Computed values

[HSE06] a Si dangling bond (backed by three C) with Sb in place of the Si near the interface of nitrided SiO2 on the polar faces of 4H-SiC, 0.7 Å into the 4H-SiC from interface 1, the Si face, (0001), of 4H-SiC against nitrided SiO2 (remark: one site in one model): net spin moment of the cell at charge 0 = 0.00 Bohr magnetons, shortest bond length of the Sb atom, to C, charge state 0 = 2.176 angstrom, Q(Sb) from IAO analysis, charge state 0 = 0.83 e
[HSE06] Fe substituting for Ga near the a-Al2O3/a-InGaZnO4 interface, z = 0.4 Å into a-InGaZnO4 (z = 0 at interface 2), bonding neighbors: 5 O (remark: one site in one model): net spin moment of the cell at charge -1 = 4 Bohr magnetons, shortest bond length of the Fe atom, to O, charge state -1 = 1.911 angstrom, Q(Fe) from IAO analysis, charge state -1 = 1.37 e, maximum Hirshfeld spin moment on a single atom (Fe), charge state -1 = 3.65 Bohr magnetons